First-principles data

formula, symmetry, functional, BSE-calculated cross-section σ at the first peak of the beryllium K-edge NEXAFS spectrum [Mb]
wurtzite-derived BeSiN2, -, the Bethe-Salpeter equation for an X-ray absorption spectrum (on r2SCAN's bands), 6.100
Be(NO3)2, I-42d, the Bethe-Salpeter equation for an X-ray absorption spectrum (on r2SCAN's bands), 0.900
NH4BeF3, P21/c, the Bethe-Salpeter equation for an X-ray absorption spectrum (on r2SCAN's bands), 11.7